Simulation summary

| formula | space group | case | method | remark | result | expt. |
|---|---|---|---|---|---|---|
| Bi4YTe7 | P-3m1, #164 | - | r²SCAN+rVV10 | - | total magnetic moment per atom 0.00 μB/atom | - |
| Sn4Ag4La3 | Immm, #71 | - | r²SCAN | - | formation energy -0.65 eV atom⁻¹ | - |
| 4H-stannic sulfide | P63mc, #186 | Va_S (q = 0) | HSE06+D3 | - | ΔM_tot per vacancy 0.00 μB | - |
| CrNb4Si3 | I4/mcm, #140 | (301) slab | r²SCAN | - | E_vac − EF 4.08 eV | - |
| Pd5La | P6/mmm, #191 | (10-10) slab | r²SCAN | - | surface energy σ 1.46 J/m2 | - |
| Hf4YN5 | I4/m, #87 | - | r²SCAN | - | volume per atom 12.1 Å³ per atom | - |
| Zr2BN | I41/amd, #141 | - | r²SCAN | - | formation energy -1.33 eV atom⁻¹ | - |
| AlFe8 | R-3, #148 | (11-23) slab | r²SCAN | - | E_vac − EF 3.91 eV | - |
| InRhSc2 | P4/mmm, #123 | - | r²SCAN | - | theoretical density 6.52 g cm⁻³; energy relative to competing phases 30 meV atom⁻¹; atomization energy per atom 4.76 eV atom⁻¹; Fermi-level density of states 0.62 per eV per atom | - |
| InPtLu | P-62m, #189 | - | r²SCAN | - | G-modulus 40 GPa; modulus of elasticity 108 GPa | - |
| strontium gallate (SrGa2O4) | P21/c, #14 | - | r²SCAN | with most of the surface rearranged | elongation of the equilibrium morphology 1.06; particle flatness (Wulff model) 1.15; fraction of the Wulff shape covered by the predominant {hkl} family 20 %; weighted surface energy of the Wulff shape 1.23 J/m2; E_form (5 nm NP) -2.321 eV atom⁻¹; Wulff crystal sphericity 0.95 | - |
| HoPO4 | P21/c | - | HSE06 | 4f levels left out | calculated minimum direct band gap 7.89 eV; calculated energy gap including spin-orbit interaction 7.84 eV | - |
| AlZn2Ag | Pmm2, #25 | (101) slab | r²SCAN | on the ZnAl side of (101), N next to Al, H to Ag, Al and Zn | r2SCAN final-state (FS) energy of NH3 split into neighbouring adsorbates -0.05 eV | - |
| Ca5Ni17Ge8 | Amm2 | - | r²SCAN | - | minimum swap energy ΔE_swap over pairs of unlike atoms 1.22 eV | - |
| AuHf4C2N | R-3m, #166 | (0001) slab | PBEsol | - | surface energy σ 1.83 J/m2 | - |
| Pt4LaB | P6/mmm, #191 | (10-12) slab | r²SCAN | - | surface energy σ 1.51 J/m2 | - |
| indium orthovanadate (InVO4) | Cmcm, #63 | - | fully quasi-harmonic phonons in HSE06 (with r²SCAN's k-mesh correction) | - | full-QHA orientation-averaged linear expansion coefficient αL at 300 K with the HSE06 hybrid functional 5.1 ×10⁻⁶ K⁻¹ | - |
| InY3O6 | R-3, #148 | Va_O (q = 0) | HSE06 | - | ΔM_tot per vacancy 0.00 μB | - |
| La2MgO4 | Cmce | - | r²SCAN | - | theoretical density 6.32 g cm⁻³; energy relative to competing phases 35 meV atom⁻¹; atomization energy per atom 6.44 eV atom⁻¹ | - |
| chalcopyrite CuGaSe2 | I-42d | - | r²SCAN | - | theoretical density 5.53 g cm⁻³; energy relative to competing phases -42 meV atom⁻¹; atomization energy per atom 3.52 eV atom⁻¹ | density = 5.56 g/cm³ (chalcopyrite), cohesive energy = 3.456 eV per atom (mass spectrometry) |
| AuPd2Te6 | P-31m, #162 | (0001) slab | r²SCAN+rVV10 | - | surface energy σ 0.39 J/m2 | - |
| GaRbO2 | Pbca, #61 | Zn_Ga | r²SCAN, against HSE06's band edges | - | trap depth of the deepest defect level, relative to the nearest band edge 1.82 eV; acceptor ionization energy ΔEA from the valence band edge 1.82 eV; classical energy barrier to non-radiative capture at the defect 1.78 eV; peak position of the acceptor luminescence band 2.31 eV | - |
| InGaBr3 | P21/c | - | r²SCAN | - | r2SCAN electronic dielectric constant 4.32 | - |
| Ti6N5 | C2/m, #12 | (131) slab | the study of adsorption in HSE06+D4 (starting from r²SCAN's structures) | - | H* adsorption energy ΔE_ads (hybrid DFT, HSE06+D4) -0.79 eV; Cl* adsorption energy ΔE_ads (hybrid DFT, HSE06+D4) -2.41 eV; HSE06-D4 adsorption energy of H relative to that of Cl 1.62 eV | - |
| MgCu2GeSe4 | I-42m, #121 | (102) slab | r²SCAN+rVV10 | - | VBM depth below vacuum (semi-local functional) 5.25 eV; semi-local DFT electron affinity (EA) 4.76 eV | - |
| Hf2TaMn3 | P4/mmm | no spin | r²SCAN | - | formation energy 0.01 eV atom⁻¹ | - |
| WO(SO4)2 | P21/c | - | HSE06 | - | calculated minimum direct band gap 3.72 eV | - |
| CoEr6Te2 | Amm2, #38 | (011) slab | r²SCAN+rVV10 | - | surface energy σ 0.86 J/m2 | - |
| Be4Nb | I4/mmm, #139 | (110) slab | r²SCAN | - | surface energy σ 2.92 J/m2 | - |
| CuPd6Te | Fm-3m, #225 | (111) slab, slab: large | BEEF-vdW, on RPBE's structures | - | adsorption energy ΔE_C calculated with the BEEF-vdW functional 2.33 eV; ΔE_CH3* (BEEF-vdW) 0.78 eV; BEEF-vdW adsorption energy difference E_ads(C) − E_ads(CH3) 1.55 eV | - |
| Mg4La3Si4 | Immm, #71 | - | r²SCAN | - | average formation energy E_f for a vacancy set 0.63 eV | - |
| Nb2Ca4O9 | P21/c, #14 | (100) slab | r²SCAN | - | surface energy σ 1.13 J/m2 | - |